Calculated properties

[DFT (r2SCAN)] Pt₄RhTa₅ (P4/mmm): DOS near EF (about ±0.4 eV) = 0.596 states/eV per atom
[HSE12] Mg2NiGa3 (Cmcm), (010) surface, 8.5 Å film: calculated bandgap energy = 0.00 eV
[PBEsol+DMFT] rocksalt GaN (Fm-3m), cobalt dopant on a gallium site (Co_Ga), 12.5% Co doping: maximum dynamically screened moment of a d shell in the paramagnetic state = 0.050 μ_B, largest instantaneous d-shell moment m_inst = 1.129 μ_B
[SG4] PdZr₂Ge₂ (C2/m), neutral germanium vacancy (V_Ge) (next to 1 Ge, 3 Pd and 5 Zr), relative to the pure elements, supercell of 30 atoms (remark: doubtful: it includes the strain energy of another functional's geometry): ΔEf = 2.36 eV
[HSE06+D3] ordered InSe₀.₅S₀.₅ (Pmn2₁): atomic volume = 28.6 Å3/atom
[BEEF-vdW] ZrBrCl (R3m), freestanding sheet, 1 layer thick: calculated bandgap energy = 0.89 eV
[DFT (r2SCAN)] AlPtHf (P-62c), nickel dopant on a platinum site (Ni_Pt) (9-fold site), 1 out of 12: a-axis lattice constant = 7.081 Å, lattice constant c = 7.133 Å, average of the 9 shortest interatomic distances from the doping site = 2.585 Å, ΔV_atom/V_atom = -0.943 %
[DFT (PBEsol)] AlZr₃N (Cmcm), hafnium dopant on a zirconium site (Hf_Zr) (14-fold site), 8.33% Hf doping: DOS near EF (about ±0.4 eV) = 0.609 states/eV per atom
[r2SCAN+SOC] Lu₄Y₄C₃N (C2/m) (remark: doubtful: it includes the strain energy of another functional's geometry): energy relative to the composition-weighted average of Y₈C₃N and Lu₈C₃N in their R-3m forms = 2.811 meV atom⁻¹
[hybrid DFT (HSE06)] GaZr₄C₂ (Cmcm), tantalum dopant on a zirconium site (Ta_Zr) (4-fold site), 1 out of 24: energy of substitution = 0.93 eV
[PET-OMAD-S (machine-learned potential)] Mo₅Ta₄Ti (P4/mmm) (remark: without LO-TO splitting): ω_max(Γ) = 264 cm^-1
[TM] Y₃AsTe₂ (P-3m1), lanthanum dopant on an yttrium site (La_Y) (next to 3 As and 3 Te), 1 out of 12 (remark: doubtful: it includes the strain energy of another functional's geometry): energy of substitution = -0.18 eV
[TPSS] KMnCl3 (P4/mbm) (remark: not the ground state): largest atomic spin magnetic moment = 4.524 μ_B [expt.: KMnCl3 (β, Pnma): ordered moment 3.78 μB (for Mn, spiral magnetic structure)]
[BEEF-vdW] Al₁₀CuPtW₄ (Fmmm), zinc dopant on an aluminum site (Zn_Al) (next to 6 Al, 1 Cu, 1 Pt and 4 W), 1 out of 20: DOS near EF (about ±0.4 eV) = 0.405 states/eV per atom
[DFT (PBEsol)] RuHfSi (Pnma): atomic volume = 15.5 Å3/atom
[HSEsol+SOC] W5Mo4, (100) film, about 9 Å thick: calculated bandgap energy = 0.00 eV